DFT results

According to PBEsol, Cu2HgSnSTe3 (Cm) has a bulk modulus of 56 GPa. According to PBEsol, Sr2TlTaO6 (Fm-3m) has a volume of 14.3 Å³/atom. According to RPA@r²SCAN, V2PtGa (P4/mmm) has a formation energy of -0.47 eV/atom. At the HSE06 level, BaCa2Mg (Fm-3m) shows a lowest optical phonon at the zone centre (negative if imaginary) of 102.9 cm⁻¹.